Calculated properties

r2SCAN meta-GGA predicts that an O atom (bonded to 3 Ga; 3.77 Å from the defect) at interstitial H (charge -1; as H on metal; nearest metals In at 1.9 Å, In at 1.9 Å, Ga at 2.7 Å, Ga at 2.8 Å and Ga at 3.3 Å) in amorphous indium gallium oxide with an atomic In:Ga ratio of 1:2 (remark: such values missed their lab check; a learned potential made the glass; usually not the lowest form at this charge) has a quadrupole coupling C_Q of ¹⁷O of 4.78 MHz and a field-gradient asymmetry η of 0.35. HSE06 on r2SCAN geometries predicts that an O atom (bonded to 1 Ga and 2 Zn; 3.45 Å from the defect) at an O vacancy (charge 0; the missing O was bonded to 2 In and 1 Ga; nearest metals Ga at 1.2 Å, In at 1.8 Å, In at 2.6 Å, Ga at 3.3 Å and Zn at 3.6 Å) in low-density amorphous structure of InGaZnO<sub>4</sub> at 5.53 grams per cubic centimetre (remark: such values missed their lab check; a learned potential made the glass) has a quadrupole coupling C_Q of ¹⁷O of 5.27 MHz. HSE06 on r2SCAN geometries predicts that an O atom (bonded to 4 In at 2.13 to 2.25 Å) in amorphous indium zinc oxide with an atomic In:Zn ratio of 5:1 (quenched, defect-free, sample ID 1) (remark: such values missed their lab check; a learned potential made the glass) has a quadrupole coupling C_Q of ¹⁷O of -1.48 MHz. LAK on r2SCAN geometries predicts that an O atom (neighbours Zn at 2.06 Å (which has 4 O), In at 2.09 Å (4 O), In at 2.12 Å (5 O); 2.04 Å from the defect) at an O vacancy (charge +2; the missing O was bonded to 4 In; nearest metals In at 1.8 Å, In at 2.2 Å, In at 2.2 Å, In at 2.8 Å and In at 3.6 Å) in amorphous indium gallium zinc oxide with an atomic ratio of In:Ga:Zn = 5:1:6 (remark: such values missed their lab check; a learned potential made the glass; includes a lasting rearrangement of the glass) has a quadrupole coupling C_Q of ¹⁷O of 5.20 MHz and a field-gradient asymmetry η of 0.39. r2SCAN meta-GGA gives an O atom (bonded to 1 Ga and 2 Zn; 3.58 Å from the defect) at an O vacancy holding one H (charge +1; as H on metal; the missing O was bonded to 2 Ga and 1 Zn; nearest metals Ga at 1.7 Å, Zn at 1.8 Å, Ga at 3.0 Å, Zn at 3.5 Å and Zn at 3.5 Å) in amorphous gallium zinc oxide with an atomic Ga:Zn ratio of 1:5 (remark: such values missed their lab check; a learned potential made the glass; includes a lasting rearrangement of the glass) a quadrupole coupling C_Q of ¹⁷O of 4.52 MHz and a field-gradient asymmetry η of 0.46. LAK on r2SCAN geometries gives an O atom (bonded to 2 In and 1 Ga; 3.17 Å from the defect) at an O vacancy (charge 0; the missing O was bonded to 3 In; nearest metals In at 1.3 Å, In at 1.9 Å, In at 2.5 Å, In at 3.6 Å and In at 3.6 Å) in amorphous indium gallium zinc oxide with an atomic ratio of In:Ga:Zn = 10:1:1 (remark: such values missed their lab check; a learned potential made the glass; includes a lasting rearrangement of the glass) a quadrupole coupling C_Q of ¹⁷O of 5.07 MHz. HSE06 on r2SCAN geometries gives an O atom (bonded to 2 In, 1 Ga and 1 Zn; 2.93 Å from the defect) at an O vacancy (charge +2; the missing O was bonded to 2 In and 1 Zn; nearest metals Zn at 2.0 Å, In at 2.3 Å, In at 2.6 Å, Ga at 3.2 Å and Zn at 3.3 Å) in amorphous indium gallium zinc oxide with an atomic ratio of In:Ga:Zn = 3:1:2 (remark: such values missed their lab check; a learned potential made the glass; the sign means little, as η is near 1) a quadrupole coupling C_Q of ¹⁷O of 2.45 MHz. HSE06 on r2SCAN geometries predicts that an O atom (bonded to 2 Ga and 1 Zn at 1.83 to 1.96 Å) in amorphous gallium zinc oxide with an atomic Ga:Zn ratio of 1:1 (quenched, defect-free, sample ID 1) (remark: such values missed their lab check; a learned potential made the glass) has a quadrupole coupling C_Q of ¹⁷O of 5.49 MHz. HSE06 on r2SCAN geometries predicts that an O atom (bonded to 4 In at 2.07 to 2.33 Å) in amorphous indium gallium oxide with an atomic In:Ga ratio of 3:1 (quenched, defect-free, sample ID 1) (remark: such values missed their lab check; a learned potential made the glass) has a quadrupole coupling C_Q of ¹⁷O of 2.47 MHz. HSE06 on r2SCAN geometries gives an O atom (bonded to 1 In, 1 Ga and 1 Zn; 3.77 Å from the defect) at interstitial H (charge +1; as a hydroxyl; nearest metals Zn at 2.4 Å, In at 2.5 Å, Ga at 2.5 Å, Ga at 2.5 Å and Zn at 2.6 Å) in amorphous indium gallium zinc oxide with an atomic ratio of In:Ga:Zn = 2:1:2 (remark: such values missed their lab check; a learned potential made the glass) a quadrupole coupling C_Q of ¹⁷O of 4.79 MHz. HSE06 on r2SCAN geometries predicts that an O atom (bonded to 2 In and 2 Zn; 3.11 Å from the defect) at interstitial H (charge -1; as a hydroxyl; nearest metals In at 2.5 Å, Zn at 2.7 Å, In at 2.8 Å, In at 2.8 Å and In at 3.1 Å) in amorphous indium gallium zinc oxide with an atomic ratio of In:Ga:Zn = 2:1:3 (remark: such values missed their lab check; a learned potential made the glass; it may ionize in a larger cell; metals trap two of the electrons, and in HSE06 such forms are almost never as stable as charge +1; includes a lasting rearrangement of the glass) has a quadrupole coupling C_Q of ¹⁷O of -3.64 MHz. r2SCAN meta-GGA gives an O atom (bonded to 2 Ga and 2 Zn; to 2 Ga and 1 Zn without the defect; 3.12 Å from the defect) at an O vacancy holding two H (charge +2; as one H on metal and a hydroxyl; the missing O was bonded to 1 In and 2 Ga; nearest metals Ga at 1.6 Å, Ga at 2.0 Å, In at 2.6 Å, Ga at 3.2 Å and Ga at 3.3 Å) in amorphous indium gallium zinc oxide with an atomic ratio of In:Ga:Zn = 1:4:1 (remark: such values missed their lab check; a learned potential made the glass) a quadrupole coupling C_Q of ¹⁷O of -3.78 MHz and a field-gradient asymmetry η of 0.14. r2SCAN with semicore states predicts that an O atom (bonded to 1 In and 2 Ga at 1.85 to 2.10 Å) in amorphous indium gallium zinc oxide with an atomic ratio of In:Ga:Zn = 1:2:1 (quenched, defect-free, sample ID 4) (remark: such values missed their lab check; a learned potential made the glass) has a quadrupole coupling C_Q of ¹⁷O of 5.42 MHz. r2SCAN meta-GGA predicts that an O atom (bonded to 2 In and 2 Zn; 3.01 Å from the defect) at an O vacancy holding one H (charge +1; as H on metal; the missing O was bonded to 2 In and 2 Zn; nearest metals Zn at 1.8 Å, In at 2.2 Å, In at 2.4 Å, Zn at 2.6 Å and Zn at 3.0 Å) in amorphous indium zinc oxide with an atomic In:Zn ratio of 1:3 (remark: such values missed their lab check; a learned potential made the glass; the sign means little, as η is near 1) has a quadrupole coupling C_Q of ¹⁷O of 1.48 MHz and a field-gradient asymmetry η of 0.93. r2SCAN meta-GGA gives an O atom (bonded to 4 Zn at 1.91 to 2.02 Å) in amorphous indium gallium zinc oxide with an atomic ratio of In:Ga:Zn = 1:3:6 (quenched, defect-free, sample ID 3) (remark: such values missed their lab check; a learned potential made the glass) a quadrupole coupling C_Q of ¹⁷O of -1.80 MHz and a field-gradient asymmetry η of 0.36.